## Mg4CdTe5 (R3m), (11-20) surface, 9.1 Å film
PBEsol results
surface energy: 0.34 J/m²

## MgPd14In (P4/mmm), neutral Pd vacancy (site 4 of 5), 32-atom cell
HISS results
density of states within about 0.4 eV of the Fermi level: 0.626 states/eV per atom

## Pd4Ni2Pt3 (Fmm2)
EAM (force field) results
shear modulus (Hill average): 64.17 GPa
Young's modulus (Hill average): 176.6 GPa
highest zone-centre vibration of the computed cell: 217.2 cm⁻¹
energy of mixing from Pd4Ni5 and Pd4Pt5 in the I4/mmm structure: -39.98 meV/atom
Poisson's ratio (Hill average): 0.376
longitudinal speed of sound in a polycrystal: 4.638 km/s

## Fe3Ni (R-3m, rhombohedral), (0001) face, 4.0 Å slab
r2SCAN results
magnetic moment: 2.38 μB per atom

## MgAgInSe2S (Cm, monoclinic)
PBEsol results
transverse speed of sound in a polycrystal: 1.741 km/s
elastic Debye temperature: 198.3 K

## Mg3Pb5S8 (Amm2, orthorhombic), neutral sulfur vacancy (site 2 of 6), calculated in a cell of 32 atoms
DD-r2SCANH results
computed widest gap near the Fermi level: 1.290 eV
computed gap between filled and empty levels: 1.290 eV

## Sb2H8IBr (P4mm, tetragonal)
LDA results
remark: doubtful: it includes the strain energy of another functional's geometry
energy of mixing from SbH4Br and SbH4I in the P4/nmm structure: 6.589 meV/atom

## LaIr2GeSi (I4mm, tetragonal), (100) face, 12.4 Å slab
r2SCAN results
surface energy: 1.60 J/m²

## W2P3 (C2/m), (001) surface, 7.6 Å film
HSE12s results
work function: 4.80 eV

## Sc4BiSb2 (I-42d), neutral Sb vacancy, 28-atom cell
r2SCAN results
density of states within about 0.4 eV of the Fermi level: 1.068 states/eV per atom

## Ta6W5Mo (Immm, orthorhombic), neutral tantalum vacancy (next to 1 Mo and 7 W), calculated in a cell of 24 atoms
r2SCAN results
density of states within about 0.4 eV of the Fermi level: 0.802 states/eV per atom

## orthorhombic LaLuO3, substitutional yttrium impurity at the lutetium site, 1 in every 8 substituted
DD-RSH-CAM results
computed widest gap near the Fermi level: 7.697 eV
computed gap between filled and empty levels: 7.697 eV
measured: undoped LaLuO3 (perovskite, Pnma): optical gap = 5.6 eV

## ScAgGa (P63/mmc, hexagonal), substitutional hafnium impurity at the scandium site, 1 in every 12 substituted
SevenNet-l3i5 (machine-learned potential) results
substitution energy: 0.56 eV

## Co5Pd (P-3m1, trigonal), (11-20) face, 7.6 Å slab
HISS results
remark: doubtful: the cells may be in different spin or electronic states, so their differences needn't come from the stated change
magnetic moment: 1.72 μB per atom

## Cs2HfBr5I (I4mm, tetragonal)
TPSS results
remark: doubtful
electron effective mass: 1.50 electron masses

## Bi2Al4O9 (Pbam), Ga substituting for Al (6-fold site), 1 in 8
r2SCAN results
lattice constant a: 7.761 Å
lattice constant b: 8.157 Å
lattice constant c: 5.733 Å
mean distance from the doped site to its 6 nearest neighbours: 1.978 Å
change in volume per atom: 1.327 %

## WPd4 (I4/m, tetragonal)
LDA results
density of states within about 0.4 eV of the Fermi level: 0.678 states/eV per atom

## Zr3AlC2 MAX phase (P63/mmc), Cr substituting for Al, 1 in 6
HSE12 results
density of states within about 0.4 eV of the Fermi level: 0.237 states/eV per atom
spin polarisation near the Fermi level: -6.10 %
net spin moment of the cell: 4.967 μB
largest spin moment on one atom: 4.465 μB

## Fe12ZnInGe2 (I4/mmm)
PBEsol+DMFT results
largest lasting moment of a d shell in the paramagnet: 2.008 μB
largest instantaneous moment of a d shell: 2.428 μB

## ScHfPtPd (F-43m, cubic), neutral hafnium vacancy, calculated in a cell of 32 atoms
PBEsol results
density of states within about 0.4 eV of the Fermi level: 0.658 states/eV per atom

## Mg5Y3 (Cmmm), neutral Mg interstitial, 32-atom cell, Y-rich
BEEF-vdW results
remark: doubtful: it includes the strain energy of another functional's geometry
formation energy: 1.62 eV

## In5GaAs3Sb3 (Cm, monoclinic), neutral antimony vacancy (next to 4 In), 36-atom cell, μi = μi(pure element)
r2SCAN results
remark: doubtful
formation energy: 2.21 eV

## ZrTi2SnSe8, neutral selenium vacancy (next to 1 Sn and 2 Ti) in a sheet, calculated in a cell of 24 atoms
HSEsol results
computed widest gap near the Fermi level: 0.972 eV
computed gap between filled and empty levels: 0.972 eV

## Hf4Co7Ge6 (Im-3m), Ni substituting for Co (6-fold site), 1 in 14
HSEsol results
density of states within about 0.4 eV of the Fermi level: 0.362 states/eV per atom